Computed values

Crystal; System; Theory; Remark; Result
amorphous SiO2 surface with 4.1 OH nm⁻²; etch step (*O)3Si(OH) + HF(g) + HF(g) → (*O)3SiF + HF(g) + H2O(g) (HF replacing OH, with a second HF as the proton's relay), site with one Si atom initially bonded to four O atoms (1.60, 1.63, 1.64, 1.64 Å), 1.45 nm² surface cell; transition-state theory on HSE06-D3(BJ)//r2SCAN+rVV10; "r2SCAN+rVV10 missed its lab check on barriers; one patch of a glass that a learned potential made; one site of one small amorphous model; the products lie above the transition state; the surface is metastable, as it has a lower form"; "log10 of the rate constant of crossing the barrier in s⁻¹ (from the adsorbed state, 25 °C) -1.6; log10 of the rate constant of crossing the barrier in s⁻¹ (from the adsorbed state, 250 °C) 3.8; log10 of the rate constant of crossing the barrier in s⁻¹ (from the adsorbed state, 600 °C) 6.7"
Cl/Si(001)-(2×1) with rebonded SB-type steps; "reaction Ge2H6(g) + Cl* → GeH3* + GeH3Cl(g) (exchange with a surface group; the two bonds swap partners) at a surface Si atom that is rebonded to a step, 4.73 nm² supercell"; transition-state theory on r2SCAN+rVV10; not checked against measurements; log10 of the rate constant of crossing the barrier in s⁻¹ (from the adsorbed state, 800 °C) 1.6
otherwise uncovered silicon (001) surface with 2×1 periodicity; reaction F* + H* → HF(g) (recombinative desorption) at neighbouring atoms of two dimers in one row (Ge-F and Ge-H), 2.36 nm² supercell; transition-state theory on rev-vdW-DF2//r2SCAN+rVV10; "r2SCAN+rVV10 missed its lab check on barriers; a state with two lone dangling bonds may have a lower, spin-polarized form"; "log10 of the rate constant of crossing the barrier in s⁻¹ (400 °C) 4.6; log10 of the rate constant of crossing the barrier in s⁻¹ (600 °C) 6.6; log10 of the rate constant of crossing the barrier in s⁻¹ (800 °C) 7.8; log10 of the rate constant of crossing the barrier in s⁻¹ (1000 °C) 8.7"